At the r2SCAN+rVV10 level, the Ge(111) surface with each top-layer Ge bonded to one H, after 7.2 O/nm² are adsorbed (1.25 nm² cell) (remark: this method missed its lab check on level shifts) shows a ΔV_vac relative to the unmodified surface, referenced to the bulk-like potential in the slab interior of 0.51 eV.